With LDA, we obtain for the (100) surface of β-Sn in I41/amd (17.5 Å film) a work function of 4.39 eV. In the lab, it shows a work function of 4.4 eV ((100) face).
With PBEsol, we obtain for the (11-20) surface of VBGe2 in P3m1 (5.4 Å film) a work function of 4.45 eV.